First-principles data

## BiSc5Se2Te7, sheet
r2SCAN results
remark: doubtful
ionization energy: 5.9 eV

## Mn$_3$Co$_3$Sn$_2$ [No. 115]
PBEsol results
net moment: 1.5 μB/atom

## FeBrCl [No. 129]
PBE results
net moment: 1.3 μB/atom

## Cs2RbBiF6 [Fm-3m], +1.6% biaxial strain in the (001) plane
mBJ results
calculated band gap: 6.3 eV